{"compound": "dissociation of adsorbed Al(CH3)I2 into Al(CH3)I* and I* on Al-terminated θ-CuAl2(001)", "method": "r2SCAN+rVV10//rev-vdW-DF2", "remark": "the same calculation in rev-vdW-DF2 missed its lab check", "activation barrier relative to the adsorbed reactant [eV]": 0.24, "Ea,app (from the gas-phase reactant) [eV]": -1.67}
{"compound": "amorphous In-Ga mixed oxide with a molar In-to-Ga ratio of 1:2", "system": "Ga atom (bonded to 4 O; 2.67 Å from the defect) at interstitial H (charge +1; as a hydroxyl; nearest metals Ga at 2.3 Å, In at 2.5 Å, Ga at 2.7 Å, Ga at 2.8 Å and In at 3.1 Å)", "method": "r²SCAN", "remark": "such values missed their lab check; a learned potential made the glass", "⁷¹Ga QCC (C_Q) [MHz]": 6.0, "asymmetry parameter η of the electric field gradient tensor": 0.50}
{"compound": "dissociation step *AlH2(CH2CHCH2) → *AlH2 + *CH2CHCH2 on the (110) facet of RhAl terminated by both Al and Rh", "method": "harmonic transition-state theory on r2SCAN+rVV10//rev-vdW-DF2", "remark": "the same calculation in rev-vdW-DF2 missed its lab check on barriers", "log10(kf/s⁻¹) at 200 °C": 7.4, "log10(kf/s⁻¹) at 300 °C": 7.9, "log10(kf/s⁻¹) at 400 °C": 8.4, "lg(k_rev/s⁻¹) at 300 °C, site-normalised, unit coverages": 8.2, "log10 of the reactive sticking coefficient at 300 °C": 0.0}
{"compound": "gas-phase reaction Ti(CF3)(OMe)3 → Ti(CF3)(OMe)2 + OMe", "method": "a collision-limit estimate on ωB97M(2)//PBE0-D3(BJ)", "remark": "not checked against measurements; a species has a lower, rearranged form", "common logarithm of an upper bound on the high-pressure-limit rate constant in s⁻¹ at 200 °C": -25.6, "common logarithm of an upper bound on the high-pressure-limit rate constant in s⁻¹ at 300 °C": -17.6, "common logarithm of an upper bound on the high-pressure-limit rate constant in s⁻¹ at 400 °C": -12.1}
{"compound": "bare TiN(100)", "system": "C atom (bonded to 3 H and C) of intact adsorbed BuSH, coverage 0.86 per nm²", "method": "RPBE ΔSCF on r2SCAN+rVV10 geometries", "remark": "not checked against measurements; the hole is probably overscreened in this small cell", "core-level C 1s binding-energy shift (relative to C bonded to 3 H and C in gaseous BuSH, after adding the adsorbate-free surface's work function) [eV]": -1.82}
{"compound": "isolated system of one neutral silicon atom and one neutral manganese atom", "system": "lowest-energy state found, with respect to the isolated atoms", "method": "scalar-relativistic LDA", "remark": "not checked against measurements", "interaction energy at a separation of 0.15 Å [eV]": 11823.0, "interaction energy at a separation of 0.2 Å [eV]": 6761.3, "interaction energy at a separation of 0.25 Å [eV]": 4314.7, "interaction energy at a separation of 0.3 Å [eV]": 2859.7, "interaction energy at a separation of 0.35 Å [eV]": 1930.1, "interaction energy at a separation of 0.4 Å [eV]": 1346.4}
{"compound": "Ir", "space_group": "Fm-3m", "system": "under a constant hydrostatic tension of 2 GPa, in tension along [111], other stresses relaxed, stress and strain counted from the hydrostatic state", "method": "r²SCAN", "remark": "past the first instability in r2SCAN", "enthalpy per atom at 7.5% tensile strain relative to zero strain [meV atom⁻¹]": 132.8, "enthalpy per atom at 10% tensile strain relative to zero strain [meV atom⁻¹]": 219.4, "enthalpy per atom at 12.5% tensile strain relative to zero strain [meV atom⁻¹]": 316.7, "enthalpy per atom at 15% tensile strain relative to zero strain [meV atom⁻¹]": 418.7, "enthalpy per atom at 17.5% tensile strain relative to zero strain [meV atom⁻¹]": 521.9, "enthalpy per atom at 20% tensile strain relative to zero strain [meV atom⁻¹]": 624.2}
{"compound": "hexagonal CaIn2", "space_group": "P6_3/mmc, #194", "system": "after r2SCAN structural relaxation", "method": "LAK + Boltzmann transport with a constant mean free path", "remark": "not checked against measurements", "transverse orbital magnetoresistance Δρ/ρ at Bλ = 100 T nm (averaged over three axes) [%]": 1.6, "transverse orbital magnetoresistance Δρ/ρ at Bλ = 1000 T nm (averaged over three axes) [%]": 95, "longitudinal Lorentz-force magnetoresistance Δρ/ρ0 (three-axis mean, B × mean free path = 100 T nm) [%]": 0.23, "longitudinal Lorentz-force magnetoresistance Δρ/ρ0 (three-axis mean, B × mean free path = 1000 T nm) [%]": 4.7}
{"compound": "isolated system of one neutral vanadium atom and one neutral rhodium atom", "system": "most stable electronic state found within the spin-unrestricted approach", "method": "scalar-relativistic r2SCAN", "remark": "spin-contaminated, so the true ground state's may differ", "difference between the numbers of majority- and minority-spin electrons at 1.8 Å": 2}
{"compound": "amorphous In-Ga-Zn oxide (In:Ga:Zn = 2:1:3)", "system": "O atom (bonded to 2 In and 1 Zn; to 3 In and 1 Zn without the defect; 2.79 Å from the defect) at an O vacancy (charge 0; the missing O was bonded to 1 In, 2 Ga and 1 Zn; nearest metals Ga at 1.5 Å, In at 1.9 Å, Zn at 2.0 Å, Ga at 2.4 Å and In at 3.2 Å)", "method": "r²SCAN", "remark": "such values missed their lab check; a learned potential made the glass", "nuclear quadrupole coupling constant C_Q of ¹⁷O [MHz]": 3.30, "asymmetry parameter η of the electric field gradient tensor": 0.77}
{"compound": "fcc Cu(111)/bcc W(110)/fcc Cu(111) trilayer with a spacer 4 atomic planes thick", "system": "bottom layer first, near-coincidence cell with 9, 7 and 9 surface unit cells, strain no more than 1.7%, twist angles between neighbouring crystals' close-packed directions θ1 = 7°, θ2 = 7°, leads mutually twinned", "method": "PBEsol", "remark": "the same calculation in r2SCAN missed its lab check; an idealized interface", "work of adhesion Wad at the W/upper Cu interface [J m-2]": 4.04}
{"compound": "the reaction CH3C(O)2CHC(CH)O* + O* → CH3C(O)2CC(CH)O* + OH* on Ru(10-15)", "method": "harmonic transition-state theory on r2SCAN+rVV10//rev-vdW-DF2", "remark": "the same calculation in rev-vdW-DF2 missed its lab check on barriers", "log10 of the forward rate constant in s⁻¹ at 200 °C, per site at unit coverages": -5.9, "log10 of the forward rate constant in s⁻¹ at 300 °C, per site at unit coverages": -2.5, "log10 of the forward rate constant in s⁻¹ at 400 °C, per site at unit coverages": -0.2, "lg(k_rev/s⁻¹) at 300 °C, site-normalised, unit coverages": -2.6}
{"compound": "*CH3C(O)CC(CH3)O → *CH3CCC(CH3)O + *O on RuAl(100) (Al-terminated)", "method": "harmonic transition-state theory on optB88-vdW//rev-vdW-DF2", "remark": "the same calculation in rev-vdW-DF2 missed its lab check on barriers", "log10(kf/s⁻¹) at 200 °C": 2.2, "log10(kf/s⁻¹) at 300 °C": 4.0, "log10(kf/s⁻¹) at 400 °C": 5.2, "lg(k_rev/s⁻¹) at 300 °C, site-normalised, unit coverages": 5.1}
{"compound": "hydroxylated hexagonal La2O3(0001), with 10.0 OH per nm²", "system": "etch step *La + *OH + HBr(g) → *La-Br + H2O(g) (HBr turning OH into H2O), 1.20 nm² supercell", "method": "HSE06-D3(BJ)//r2SCAN+rVV10", "remark": "not checked against measurements; a higher saddle may lie on the way; a lower path may exist; the saddle covers only a later part of the step; the saddle covers only part of the step; the saddle may be that of another motion; the surface has many forms, and lower ones may exist; the surface is metastable, as it has a lower form", "barrier for the reverse step, starting from the adsorbed products [eV]": 0.12}
{"compound": "α-cristobalite SiO2(101) with 4.9 F per nm², after replacing 1.2 O per nm² by 2 F each", "system": "reaction O(surface) + 2 HF(g) → 2 F(surface) + H2O(g), 1.63 nm² cell", "method": "rev-vdW-DF2//r2SCAN+rVV10", "remark": "not checked against measurements", "mean reaction energy between zero coverage and this coverage [eV]": -0.75, "coverage-averaged reaction energy, 0.6 nm⁻² → this coverage [eV]": -0.79}
{"compound": "atomic O on the Si-terminated tetragonal MoSi2(112) surface", "system": "lowest-energy site at a coverage of 1.2 O/nm²", "method": "BEEF-vdW on rescaled rev-vdW-DF2 geometries", "remark": "the same calculation in rev-vdW-DF2 missed its lab check on pure metals", "adsorption energy of O relative to H2O(g) − H2(g) (negative = exothermic) [eV]": -0.84}